First-principles data

HSE06 run on monoclinic GaSbO4 (P2_1/c, No. 14) finished: theoretical E_g^dir = 3.10 eV
DD-r2SCANH run on Ca4PNCl2 (R-3m) finished: theoretical E_g = 2.3 eV
PBE run on tetragonal Be6Si3N8 (P-4m2, No. 115) finished: ρ = 2.56 g cm⁻³, decomposition energy ΔE_d (compound minus competing phases) = 660 meV/atom, E_coh per atom = 5.10 eV atom⁻¹, density of states at the Fermi energy = 0.07 per eV per atom
r2SCANh run on SrTaO2N (Pmc21) finished: cell volume per atom = 13 Å^3/atom
PBE+D3 run on monoclinic C3N3Cl7 (Cm, No. 8) finished: formation energy from the elements = -0.1 eV atom⁻¹
PBEsol run on orthorhombic Na3CaS2O8F (I222, No. 23) finished: magnetization M = 0.0 μB per atom
r²SCAN run on tetragonal PbF4 (I4_1/amd, No. 141) finished: magnetization M = 0.0 μB per atom
r2SCAN+U+rVV10 run on triclinic ScMnO3 (P-1, No. 2) finished: ρ = 4.47 g cm⁻³, decomposition energy ΔE_d (compound minus competing phases) = 72 meV/atom [experimental value: ScMnO3 (hexagonal, LuMnO3 type, P63cm): density = 4.48 g/cm³ (X-ray)]